First-principles data

WC predicts that trigonal BaMnWO6 (No. 149) has a net magnetic moment μ of 0.3 Bohr magnetons per atom. r2SCAN meta-GGA predicts that trigonal Cr2MoRh9 (No. 164) has a net magnetic moment μ of 0.3 Bohr magnetons per atom. rVV10+U gives orthorhombic Gd4P3Sb (No. 65) a net magnetic moment μ of 3.5 Bohr magnetons per atom. HISS predicts that Zr3Co6Al2In (Immm) has a net magnetic moment μ of 0.8 Bohr magnetons per atom. r2SCAN meta-GGA predicts that cubic Sr3FeO (No. 221) has a net magnetic moment μ of 0.5 Bohr magnetons per atom. DFT-LDA predicts that Mn3Pt2 (P4/mmm) (remark: not the ground state; doubtful) has a net magnetic moment μ of 1.7 Bohr magnetons per atom. MS0 gives trigonal Pb3FeNb2O9 (No. 164) (lattice parameters set to Ba3FeNb2O9 values) a net magnetic moment μ of 0.3 Bohr magnetons per atom. HSE06 hybrid DFT predicts that trigonal Mn2Ga2S5 (No. 164) (remark: not the ground state) has a net magnetic moment μ of 1.1 Bohr magnetons per atom. r2SCAN meta-GGA predicts that Cu3Co (Pmmm) has a net magnetic moment μ of 0.5 Bohr magnetons per atom. r2SCAN meta-GGA predicts that trigonal BaV2F6 (No. 162) (remark: not the ground state) has a net magnetic moment μ of 0.7 Bohr magnetons per atom. HSE06 hybrid DFT gives orthorhombic Ca2Rh3 (No. 71) a net magnetic moment μ of 0.3 Bohr magnetons per atom. optB86b-vdW gives tetragonal Sr2Co2GaGe (No. 99) (lattice parameters set to Sr2Ir2GaGe values) a net magnetic moment μ of 0.1 Bohr magnetons per atom. r2SCAN meta-GGA gives monoclinic Ba2CoIr3Cu2 (No. 6) a net magnetic moment μ of 0.3 Bohr magnetons per atom. MS-B86bl predicts that VRu2Si (Fm-3m) (remark: not the ground state) has a net magnetic moment μ of 0.2 Bohr magnetons per atom. N12 predicts that Fe3PdC (Pm-3m) has a net magnetic moment μ of 1.2 Bohr magnetons per atom. r2SCAN meta-GGA gives Ni2GeO4 (Fd-3m) (+1% biaxial strain in the (001) plane) a net magnetic moment μ of 0.6 Bohr magnetons per atom.